Calculated properties

mBEEF run on Hf₃S₅Te (P31m, No. 157), two-dimensional structure, N = 4 layers finished: hole conductivity effective mass (directional harmonic mean) = 0.287 m₀
LDA run on Sc2AlN (P63/mmc) finished: near-Fermi-level density of states (DOS, window half-width ≈ 0.4 eV) = 0.591 states/eV per atom
r2SCAN+SOC run on CdZn3S2Te2 (P3m1), (11-20) surface, 8.3 Å film finished: electron affinity χ = 3.61 eV
optB88-vdW run on ZnSiO3 (Pnc2), (010) surface, 7.2 Å film (remark: doubtful: it includes the strain energy of another functional's geometry) finished: γ_surf = 1.21 J/m2
PET-MAD-S 1.6 (machine-learned potential) run on Zn₅PtY₆(010) (Cmmm, No. 65), 22.3 Å thick finished: γ_surf = 1.17 J/m2
r2SCAN run on FrZnBi, (11-20) film, about 9 Å thick, with Sb for the outermost Bi finished: ionization potential (IP) = 3.47 eV
N12 run on Al₄Cu₅Ni(010) (Cm, No. 8), 8.1 Å thick finished: E_vac − E_F = 4.35 eV
r2SCAN run on SnPb₂S₂Te(112̄0) (P3̄m1, No. 164), 8.5 Å thick finished: computed bandgap = 1.27 eV